{"compound": "ordered InCl0.5I0.5", "space_group": "Amm2, orthorhombic", "method": "DFT-r2SCAN", "remark": "doubtful: it includes the strain energy of another functional's geometry", "formation enthalpy [eV/atom]": -0.78}